Computed values

Sb2Ga2Se3Te3 [P2/m] by r²SCAN+D3(BJ) -> density of states within about 0.2 eV of the Fermi level 0.336 states/eV per atom
Ti3SeTe5 [#156], at the lattice parameters of Zr3SeTe5 by r²SCAN+D3(BJ) -> density of states within about 0.2 eV of the Fermi level 0.446 states/eV per atom
Sn2Cu2Y [#129] by r2SCAN -> density of states within about 0.2 eV of the Fermi level 0.299 states/eV per atom
In4N2AsSb [P-4m2], +1.5% uniaxial strain along [100] by optB88-vdW -> density of states within about 0.2 eV of the Fermi level 0.248 states/eV per atom
Ti6GaN [R-3] by PBEsol -> density of states within about 0.2 eV of the Fermi level 1.011 states/eV per atom
Hf5ZrC2 [C2] by r2SCAN -> density of states within about 0.2 eV of the Fermi level 0.635 states/eV per atom
BiTlS [#12] by LDA -> density of states within about 0.2 eV of the Fermi level 0.382 states/eV per atom
ZrW2NbC4 [C2/m], +1.6% biaxial strain in the (001) plane by PBEsol -> density of states within about 0.2 eV of the Fermi level 0.297 states/eV per atom, energy relative to the unstrained cell 11.86 meV/atom, mean in-plane stress, positive in tension 10.66 GPa